{"formula": "tetragonal AsSi5Y8", "sg": "I-4, tetragonal", "case": "neutral V_Si (site 1 of 2), cell size N_atoms = 28", "xc": "r2SCAN+rVV10", "DOS near EF (about ±0.4 eV) [states/eV per atom]": 0.687}